{"formula": "monoclinic Al4B3P7", "sg": "No. 8", "case": "+0.5% (001) biaxial strain", "xc": "PBE", "distance from aluminum to the furthest atom in its first coordination sphere [Å]": 2.419, "perpendicular strain ε⊥ along the (001) normal [%]": -0.233}
{"formula": "orthorhombic In2AlAsSb2", "sg": "No. 44", "case": "under 1.5 GPa", "xc": "r2SCAN", "distance from aluminum to the furthest atom in its first coordination sphere [Å]": 2.642, "volumetric strain [%]": -2.704}
{"formula": "monoclinic GaAl2", "sg": "No. 15", "case": "under 16 GPa", "xc": "PBEsol", "distance from aluminum to the furthest atom in its first coordination sphere [Å]": 2.753, "volumetric strain [%]": -14.01}
{"formula": "beta-copper aluminum oxide", "case": "+1% (010) biaxial strain", "xc": "PBEsol", "distance from aluminum to the furthest atom in its first coordination sphere [Å]": 1.793, "perpendicular strain ε⊥ along the (010) normal [%]": -1.039}
{"formula": "monoclinic Ga2AlSbAs2", "sg": "No. 8", "case": "-2% (001) biaxial strain", "xc": "r2SCAN", "distance from aluminum to the furthest atom in its first coordination sphere [Å]": 2.655, "perpendicular strain ε⊥ along the (001) normal [%]": 1.472}
{"formula": "monoclinic AgAl3", "sg": "No. 12", "case": "-0.8% (001) biaxial strain", "xc": "PBEsol", "distance from aluminum to the furthest atom in its first coordination sphere [Å]": 2.898, "perpendicular strain ε⊥ along the (001) normal [%]": 0.925}
{"formula": "monoclinic ordered Sc0.25Ga0.25Al0.5N", "sg": "No. 8", "case": "under 7.5 GPa", "xc": "PBE", "distance from aluminum to the furthest atom in its first coordination sphere [Å]": 1.949, "volumetric strain [%]": -4.024}